Calculations on zinc at the cobalt position (next to 6 Co, 3 Fe and 3 Ni) in Ni₄Co₃Fe₃ (P3m1) (11.1% Zn) with DFT (r2SCAN) yield a lattice constant a of 2.491 Å, a lattice constant c of 20.53 Å, a mean distance from the doped site to its 12 nearest neighbours of 2.517 Å and a change in volume per atom of 0.863 %.